{"compound": "tetragonal MnFe2PdNi2", "space_group": "P4/mmm", "system": "(110) facet, slab thickness = 7.4 Å", "method": "HSE", "remark": "doubtful: it includes the strain energy of another functional's geometry", "surface energy [J/m2]": 1.71}
{"compound": "Pb3SnS2Se2", "space_group": "Pmm2", "method": "optB88-vdW", "calculated gap between filled and empty levels [eV]": 0.153}
{"compound": "tetragonal MoNi8", "space_group": "I4/mmm", "system": "neutral antisite Mo on the Ni sublattice (next to 2 Mo and 10 Ni), calculated in a cell of 27 atoms", "method": "r²SCAN", "density of states within about 0.4 eV of the Fermi level [states/eV per atom]": 1.130}
{"compound": "tetragonal Ag6TaNbS8", "space_group": "P-4m2", "system": "neutral antisite Nb on the Ag sublattice (site 2 of 3), 32-atom supercell, referenced to the pure elements", "method": "r²SCAN", "defect formation energy [eV]": 0.21}
{"compound": "tetragonal Li2O", "space_group": "P42/mnm", "method": "optB88-vdW", "calculated band gap [eV]": 3.78, "expt.": "Li2O (Fm-3m): band gap = 8.0 eV (single crystal)"}
{"compound": "Ba2Cu2O3", "system": "slab model of the (100) surface, thickness: approx. 13 Å, indexing: ordered cell, substitution: Ca for outermost Ba", "method": "SG4", "calculated band gap [eV]": 1.47}
{"compound": "RbAgS3", "system": "slab model of the (001) surface, thickness t ≈ 10 Å (ordered-cell indices)", "method": "GGA-PBEsol", "ionization energy [eV]": 4.62}
{"compound": "BaAs2P", "space_group": "C2/m", "system": "(001) surface, 4.5 Å film", "method": "HSE", "ionization energy [eV]": 2.60}